Computed values

Sc4SnSbO (Cmcm) was studied in r2SCAN meta-GGA, where its calculated VBM–CBM gap equals 0.0 eV.

Within HSE06 hybrid DFT, LiSiS2 (P2/m, #10) is found to have a calculated VBM–CBM gap of 2.9 eV.

Within HSE06 hybrid DFT, the rubidium copper chromium telluride Rb2Cu2CrTe4 (C2/m, #12) is found to have a calculated VBM–CBM gap of 0.0 eV.

Dy(OH)2Cl (P21/m) was studied in HSE06 hybrid DFT (remark: 4f levels left out), where its calculated VBM–CBM gap equals 6.3 eV.

Within HSE06 hybrid DFT, Bi2CoGaO6 (Cm) is found to have a calculated VBM–CBM gap of 2.7 eV.

Within HSE06 hybrid DFT, the yttrium rhodium bromide Y4RhBr5 (C2/m, #12) is found to have a calculated VBM–CBM gap of 0.0 eV.

Within r2SCAN meta-GGA, the cerium hafnium nitride CeHf2N4 (Cmcm, #63) is found to have a calculated VBM–CBM gap of 0.0 eV.

Within HSE06 hybrid DFT, intermetallic TiFe2Pd6 (Fmmm, #69) is found to have a calculated VBM–CBM gap of 0.0 eV.

Within HSE06 hybrid DFT, C14H28CoN2O12 (P-1, #2) is found to have a calculated VBM–CBM gap of 4.1 eV.

KLaS4 (P4/nbm) was studied in HSE06 hybrid DFT, where its calculated VBM–CBM gap equals 2.3 eV.

intermetallic MgCu5Au6 (Immm, #71) was studied in r2SCAN meta-GGA, where its calculated VBM–CBM gap equals 0.0 eV.

CsBi2Br7 (P-1) was studied in HSE06 hybrid DFT, where its calculated VBM–CBM gap equals 3.7 eV.

AgHP2O6 (C2/c, #15) was studied in HSE06 hybrid DFT, where its calculated VBM–CBM gap equals 4.0 eV.

Within r2SCAN meta-GGA, intermetallic CaCoGa3 (Pnma, #62) is found to have a calculated VBM–CBM gap of 0.0 eV.

Within HSE06 hybrid DFT, the sodium strontium cerium sulfide NaSr2CeS4 (P2/m, #10) is found to have a calculated VBM–CBM gap of 2.6 eV.

Within r2SCAN+U+rVV10, the potassium silver nickel chloride KAgNiCl6 (P312, #149) is found to have a calculated VBM–CBM gap of 0.6 eV.